First-principles data

Formula, Case, Theory, Remark, "Franck–Condon (vertical) charge transition level, +3 → +2, above the In0.5Ga0.5As valence band edge [eV]", Lattice relaxation energy following the vertical +3 → +2 transition [eV], "Franck–Condon (vertical) charge transition level, +2 → +3, above the In0.5Ga0.5As valence band edge [eV]", Lattice relaxation energy following the vertical +2 → +3 transition [eV], ΔQ between the relaxed geometries of charge states +3 and +2 [amu^½ Å]
V_As centre in the near-interface region of Al2O3 on cation-terminated In0.5Ga0.5As(001), "at a depth of 7.9 Å in In0.5Ga0.5As from interface 2 with Al2O3, bottom In0.5Ga0.5As(001) face with cation termination, site with bonds to 2 Ga and 2 In", HSE06, one site in one model; one charge is only metastable; this method missed its lab check, 0.49, 0.51, -0.71, 0.68, 9.7